First-principles data

crystal, symmetry, functional, formation energy [eV per atom]
Rb2ZrCl2I4, C2/m, DFT-HSE06, -1.7